DFT results

formula; space group; case; functional; mean density of states in a window of roughly ±0.4 eV centred on E_F [states/eV per atom]
Ba3Pd2Zn4; C2/m; Mg substituting for Zn (next to 1 Pd and 2 Zn), 1 in 12; BLYP; 0.601